DFT results

Q: What does ωB97M-V/SMD//B3LYP-D4 give for the second transition state in the aqueous cleavage of the Si-N bond of Si(NHSiH3)2(NH2)-NHSiH3 (a cluster model of silicon nitride) by HO2⁻ (keeping its O-O bond) (3 further explicit waters, etchant at 1 mol/L, associative path; at this point: H transfer)?
A: The Si-N Wiberg bond order (bond to the leaving group) is 0.47, the intrinsic atomic orbital charge on the central Si is 1.67 e and the intrinsic atomic orbital charge on the leaving N is -1.07 e.

Task: estimate the ωB97M-V/SMD//B3LYP-D4 result for the second transition state in the aqueous cleavage of the Si-N bond of SiCl(OH)2-NHSiH3 (a cluster model of nitride with leftover Cl) by F⁻ with NH4⁺ (3 further explicit waters, etchant at 1 mol/L, its parts already together, associative path; at this point: H transfer).
Answer: Si-N Wiberg bond order (bond to the leaving group) 0.52, intrinsic atomic orbital charge on the central Si 1.74 e and intrinsic atomic orbital charge on the leaving N -1.04 e

Task: estimate the ωB97M-V/SMD//B3LYP-D4 result for the first transition state in the aqueous cleavage of the Si-N bond of Si(OSiH3)3-NHSiH3 (a cluster model of silicon oxynitride) by water (helped by NH3) (3 further explicit waters, etchant at 1 mol/L, associative path; at this point: Si-O forms).
Answer: Si-N Wiberg bond order (bond to the leaving group) 0.79, intrinsic atomic orbital charge on the central Si 1.83 e, intrinsic atomic orbital charge on the leaving N -1.17 e and Si-O Wiberg bond order (forming bond) 0.22

Q: What does ωB97M-V/SMD//B3LYP-D4 give for the third transition state in the aqueous cleavage of the Si-N bond of Si(SiH3)2(NH2)-NHSiH3 (a cluster model of silicon-rich nitride) by water (3 further explicit waters, in pure water, associative path; at this point: Si-N breaks and H transfer)?
A: The Si-N Wiberg bond order (bond to the leaving group) is 0.22, the intrinsic atomic orbital charge on the central Si is 0.96 e and the intrinsic atomic orbital charge on the leaving N is -0.97 e.

Task: estimate the ωB97M-V/SMD//B3LYP-D4 result for the first transition state in the aqueous cleavage of the Si-N bond of Si(NHSiH3)(NH2)2-NH2 (a cluster model of silicon nitride) by F⁻ with NH4⁺ (3 further explicit waters, etchant at 1 mol/L, its parts already together, associative path; at this point: Si-F forms).
Answer: Si-N Wiberg bond order (bond to the leaving group) 0.51, intrinsic atomic orbital charge on the central Si 1.75 e, intrinsic atomic orbital charge on the leaving N -0.79 e and Si-F Wiberg bond order (forming bond) 0.15

Q: What does ωB97M-V/SMD//B3LYP-D4 give for intermediate IM1 of aqueous-phase Si–N cleavage by H₃PO₄ in the Si3N4 model cluster SiF₃-NHSiH₃ (1 further explicit water, etchant at 1 mol/L, associative path; at this point: adduct)?
A: The Si-N Wiberg bond order (bond to the leaving group) is 0.81, the intrinsic atomic orbital charge on the central Si is 1.98 e, the intrinsic atomic orbital charge on the leaving N is -1.20 e and the Si-O Wiberg bond order (new bond) is 0.42.

Task: estimate the ωB97M-V/SMD//B3LYP-D4 result for IM2 along the aqueous-phase pathway for Si–N bond breaking by the HF₂⁻ anion in the Si(NH₂)₂(OH)-NHSiH₃ cluster model of silicon nitride (4 further explicit waters, etchant at 1 mol/L, associative path; at this point: adduct).
Answer: Si-N Wiberg bond order (bond to the leaving group) 0.44, intrinsic atomic orbital charge on the central Si 1.83 e, intrinsic atomic orbital charge on the leaving N -0.97 e and Si-F Wiberg bond order (new bond) 0.50

Q: What does ωB97M-V/SMD//B3LYP-D4 give for the third transition state in the aqueous cleavage of the Si-N bond of Si(NH2)2(OH)-NH2 (a cluster model of silicon nitride) by H3PO4 with H3O⁺ (3 further explicit waters, etchant at 1 mol/L, its parts already together, associative path; at this point: Si-O forms)?
A: The Si-N Wiberg bond order (bond to the leaving group) is 0.54, the intrinsic atomic orbital charge on the central Si is 1.83 e, the intrinsic atomic orbital charge on the leaving N is -0.77 e and the Si-O Wiberg bond order (forming bond) is 0.05.

Task: estimate the ωB97M-V/SMD//B3LYP-D4 result for the fifth intermediate in the aqueous cleavage of the Si-N bond of SiF2-NH in the ring SiF2NH(SiH2NH) (a cluster model of silicon nitride) by water (helped by H3PO4) (3 further explicit waters, etchant at 1 mol/L, associative path; at this point: adduct).
Answer: Si-N Wiberg bond order (bond to the leaving group) 0.43, intrinsic atomic orbital charge on the central Si 1.85 e and intrinsic atomic orbital charge on the leaving N -0.94 e

Task: estimate the ωB97M-V/SMD//B3LYP-D4 result for the second intermediate in the aqueous cleavage of the Si-N bond of Si(NH2)2(OH)-NHSiH3 (a cluster model of silicon nitride) by water (6 further explicit waters, in pure water, associative path; at this point: adduct).
Answer: Si-N Wiberg bond order (bond to the leaving group) 0.76, intrinsic atomic orbital charge on the central Si 1.76 e and intrinsic atomic orbital charge on the leaving N -1.19 e

Q: What does ωB97M-V/SMD//B3LYP-D4 give for the 2nd intermediate of F⁻ cleaving the Si–N bond of Si(NH₂)₃–NH₂ (cluster model, silicon nitride) in aqueous solution (4 further explicit waters, etchant at 1 mol/L, associative path; at this point: adduct)?
A: The Si-N Wiberg bond order (bond to the leaving group) is 0.71, the intrinsic atomic orbital charge on the central Si is 1.76 e, the intrinsic atomic orbital charge on the leaving N is -1.02 e and the Si-F Wiberg bond order (new bond) is 0.47.

Task: estimate the ωB97M-V/SMD//B3LYP-D4 result for the fifth transition state in the aqueous cleavage of the Si-N bond of Si(NH2)2-NH in the ring Si(NH2)2NH(SiH2NH) (a cluster model of silicon nitride) by water (helped by H3PO4) (3 further explicit waters, etchant at 1 mol/L, associative path; at this point: H transfer).
Answer: Si-N Wiberg bond order (bond to the leaving group) 0.40, intrinsic atomic orbital charge on the central Si 1.75 e and intrinsic atomic orbital charge on the leaving N -0.97 e

Q: What does ωB97M-V/SMD//B3LYP-D4 give for the third reaction intermediate for water-induced, NH₃-promoted rupture of the Si-N bond in a Si(NHSiH₃)₂(NH₂)-NHSiH₃ cluster representing silicon nitride, in aqueous solution (3 further explicit waters, etchant at 1 mol/L, associative path; at this point: adduct)?
A: The Si-N Wiberg bond order (bond to the leaving group) is 0.42, the intrinsic atomic orbital charge on the central Si is 1.72 e, the intrinsic atomic orbital charge on the leaving N is -0.94 e and the Si-O Wiberg bond order (new bond) is 0.79.

Q: What does ωB97M-V/SMD//B3LYP-D4 give for intermediate IM1 of aqueous-phase Si–N cleavage by H₃PO₄ in the Si3N4 model cluster SiF₃-N(SiH₃)₂ (no further explicit waters, etchant at 1 mol/L, associative path; at this point: adduct)?
A: The Si-N Wiberg bond order (bond to the leaving group) is 0.77, the intrinsic atomic orbital charge on the central Si is 1.98 e, the intrinsic atomic orbital charge on the leaving N is -1.34 e and the Si-O Wiberg bond order (new bond) is 0.41.

Task: estimate the ωB97M-V/SMD//B3LYP-D4 result for the fourth intermediate in the aqueous cleavage of the Si-N bond of Si(NH2)2(OH)-NHSiH3 (a cluster model of silicon nitride) by OH⁻ (4 further explicit waters, etchant at 1 mol/L, associative path; at this point: adduct).
Answer: Si-N Wiberg bond order (bond to the leaving group) 0.39, intrinsic atomic orbital charge on the central Si 1.75 e and intrinsic atomic orbital charge on the leaving N -0.96 e

Task: estimate the ωB97M-V/SMD//B3LYP-D4 result for the third transition state in the aqueous cleavage of the Si-N bond of Si(NH2)(OH)2-NHSiH3 (a cluster model of silicon nitride) by HO2⁻ (keeping its O-O bond) (3 further explicit waters, etchant at 1 mol/L, associative path; at this point: Si-N breaks).
Answer: Si-N Wiberg bond order (bond to the leaving group) 0.12, intrinsic atomic orbital charge on the central Si 1.84 e and intrinsic atomic orbital charge on the leaving N -0.99 e

Task: estimate the ωB97M-V/SMD//B3LYP-D4 result for the first intermediate in the aqueous acid hydrolysis of the Si-N bond of Si(NH₂)₃-NH₂ (a cluster model of silicon nitride) with H₃O⁺ (6 further explicit waters, etchant at 1 mol/L, associative path; at this point: adduct).
Answer: Si-N Wiberg bond order (bond to the leaving group) 0.46, intrinsic atomic orbital charge on the central Si 1.72 e, intrinsic atomic orbital charge on the leaving N -0.77 e and Si-O Wiberg bond order (new bond) 0.42

Q: What does ωB97M-V/SMD//B3LYP-D4 give for the second intermediate species in Si–N bond rupture via H₃PO₄ attack on SiF₃-NHSiH₃ (a molecular model of silicon nitride) in water (6 further explicit waters, etchant at 1 mol/L, associative path; at this point: adduct)?
A: The Si-N Wiberg bond order (bond to the leaving group) is 0.47, the intrinsic atomic orbital charge on the central Si is 2.02 e, the intrinsic atomic orbital charge on the leaving N is -0.94 e and the Si-O Wiberg bond order (new bond) is 0.67.

Q: What does ωB97M-V/SMD//B3LYP-D4 give for the second TS in the neutral hydrolysis of the Si-N linkage of the Si(NH₂)₂(OH)-NHSiH₃ silicon nitride cluster in water (4 further explicit waters, in pure water, associative path; at this point: 2 H transfers)?
A: The Si-N Wiberg bond order (bond to the leaving group) is 0.75, the intrinsic atomic orbital charge on the central Si is 1.75 e and the intrinsic atomic orbital charge on the leaving N is -1.19 e.

Q: What does ωB97M-V/SMD//B3LYP-D4 give for the first transition state of Si-N bond breaking in the wet etching of SiCN by aqueous OH⁻ (cluster model SiF₃-NHCH₃) (3 further explicit waters, etchant at 1 mol/L, associative path; at this point: Si-O forms)?
A: The Si-N Wiberg bond order (bond to the leaving group) is 0.90, the intrinsic atomic orbital charge on the central Si is 2.04 e, the intrinsic atomic orbital charge on the leaving N is -0.91 e and the Si-O Wiberg bond order (forming bond) is 0.06.

Task: estimate the ωB97M-V/SMD//B3LYP-D4 result for the third transition state in the aqueous cleavage of the Si-N bond of SiF3-N(SiH3)2 (a cluster model of silicon nitride) by H2O2 (keeping its O-O bond) (3 further explicit waters, etchant at 1 mol/L, associative path; at this point: H transfer).
Answer: Si-N Wiberg bond order (bond to the leaving group) 0.59, intrinsic atomic orbital charge on the central Si 1.97 e and intrinsic atomic orbital charge on the leaving N -1.22 e

Task: estimate the ωB97M-V/SMD//B3LYP-D4 result for TS1 of aqueous Si–N scission by OH⁻ with N(CH₃)₄⁺ in the SiN cluster model Si(NHSiH₃)(OH)₂–NHSiH₃ (3 further explicit waters, etchant at 1 mol/L, its parts already together, associative path; at this point: Si-O forms).
Answer: Si-N Wiberg bond order (bond to the leaving group) 0.75, intrinsic atomic orbital charge on the central Si 1.81 e, intrinsic atomic orbital charge on the leaving N -1.19 e and Si-O Wiberg bond order (forming bond) 0.14

Task: estimate the ωB97M-V/SMD//B3LYP-D4 result for the second transition state in the aqueous cleavage of the Si-N bond of Si(NH2)2(OH)-NHSiH3 (a cluster model of silicon nitride) by HF (4 further explicit waters, etchant at 1 mol/L, associative path; at this point: H transfer).
Answer: Si-N Wiberg bond order (bond to the leaving group) 0.55, intrinsic atomic orbital charge on the central Si 1.82 e and intrinsic atomic orbital charge on the leaving N -1.04 e

Q: What does ωB97M-V/SMD//B3LYP-D4 give for Si(OH)₃-NHSi(NH₂)₃ + F⁻ in water, first intermediate of Si-N bond cleavage (cluster model of silicon nitride) (3 further explicit waters, etchant at 1 mol/L, associative path; at this point: adduct)?
A: The Si-N Wiberg bond order (bond to the leaving group) is 0.73, the intrinsic atomic orbital charge on the central Si is 1.85 e, the intrinsic atomic orbital charge on the leaving N is -1.20 e and the Si-F Wiberg bond order (new bond) is 0.39.